Calculated properties

Calculations on S_Ge in 2H-Si0.5Ge0.5 (1-in-18 replacement) with PET-OMat-S (machine-learned potential) yield a substitution energy of 1.12 eV.
With GGA-PBEsol, we obtain for a neutral O interstitial in β-TaNO (P21/c) (24-atom cell, from the pure elements) (remark: doubtful: it includes the strain energy of another functional's geometry) a formation energy of 1.44 eV.
Calculations on Cl substituting for S (site 3 of 4) in Mo4S4SeTe3 (P3m1) (8.33% Cl) with PBE+D3(BJ) (remark: doubtful) yield a density of states within about 0.4 eV of the Fermi level of 0.158 states/eV per atom.
With MACE-MPA-0 (machine-learned potential), we obtain for a tetragonal PdPtSi(100) slab (No. 119) (film 6.1 angstroms in thickness) (remark: doubtful) a surface energy of 1.29 J/m².
Calculations on a monoclinic GeN4Si2(010) slab (No. 11) (film 7.4 angstroms in thickness) with PET-MAD-S 1.6 (machine-learned potential) yield a surface energy of 2.74 J/m².
Calculations on a tetragonal PbSc2Zn(110) slab (No. 123) (film 7.4 angstroms in thickness) with PET-OMAD-S (machine-learned potential) yield a surface energy of 0.93 J/m².
With r²SCAN, we obtain for orthorhombic MoNb2Si8Ti (No. 21) a lattice constant a of 8.355 Å, a lattice constant b of 8.604 Å and a lattice constant c of 4.728 Å.
As measured, InN (P63mc) has an electron affinity of 5.8 eV. With GGA-PBE, we obtain for an indium nitride(10-10) slab (film 6.1 angstroms in thickness) an electron affinity of 4.51 eV.
Calculations on the (110) surface of B2 CoFe (Pm-3m) (4.0 Å film) with GGA-PBEsol yield a net magnetic moment of 2.24 μB per atom.
Calculations on a 2D slab of platinum disulfide with GGA-PBEsol yield a lattice constant a of 3.534 Å, a mean distance to the nearest neighbour of 2.378 Å, a height between the outermost atoms of 2.442 Å and a mean distance from S to its 3 nearest neighbours of 2.378 Å.
Calculations on In_Cd in chalcopyrite cadmium silicon arsenide (1-in-8 replacement) with PET-MAD-S 1.6 (machine-learned potential) yield a substitution energy of 0.21 eV.
Calculations on orthorhombic Cu3O4Zn (No. 47) with GGA-PBEsol yield a formation energy of -0.66 eV per atom.
With r2SCAN+D3(BJ), we obtain for a 2D slab of monoclinic MoS2Te2W (No. 8) (1 ML) an ionization potential of 5.22 eV.
With SevenNet-l3i5 (machine-learned potential), we obtain for NaBi (P4/mmm) a volume of 29.1 Å³ per atom.
With SevenNet-0 (machine-learned potential), we obtain for an orthorhombic ditungsten carbide(001) slab (film 7.8 angstroms in thickness) a surface energy of 3.97 J/m².
With GGA-PBEsol, we obtain for gold (remark: doubtful: the k-mesh, or the interpolation on it, may be too coarse) a density of states within about 0.4 eV of the Fermi level of 0.347 states/eV per atom.
Calculations on a slab cut parallel to the (100) plane of aluminum antimonide (≈14 Å thick, Sb → P substitution at the outermost Sb sites) with r2SCAN+rVV10 yield a theoretical band gap of 0.00 eV.
With PET-OMAD-S (machine-learned potential), we obtain for rhombohedral ordered Si0.5Ge2.5N4 (No. 166) a longitudinal speed of sound in a polycrystal of 8.861 km/s, a transverse speed of sound in a polycrystal of 5.461 km/s and an elastic Debye temperature of 842.9 K.
Calculations on the (11-20) surface of CdHgSTe (R3m) (4.4 Å film) with HSE yield a theoretical smallest direct gap of 2.371 eV.
With GGA-PBE, we obtain for the (10-10) surface of CsTlI2 (P-3m1) (13.5 Å film) a mean distance to the nearest neighbour of 3.551 Å, a distance between the film's outermost nuclei of 11.26 Å and a shortest distance between two atoms of 3.370 Å.
Calculations on ZrSnGe2O8 (C222) with GGA-PBEsol yield a formation energy of -2.09 eV per atom.
With MACE-MPA-0 (machine-learned potential), we obtain for neutral Al_In in rhombohedral ordered In0.5Al1.5O3 (No. 146) (relative to the pure elements, supercell of 40 atoms) a formation energy of -3.42 eV.
With GGA-PBE, we obtain for a neutral Sn-on-Si antisite in SnSiO4 (P-421m) (24-atom cell) a theoretical widest gap near the Fermi level of 2.575 eV and a theoretical gap between filled and empty levels of 2.575 eV.
With GGA-PBEsol, we obtain for monoclinic GeN2OSi (No. 8) a static dielectric constant of 6.9.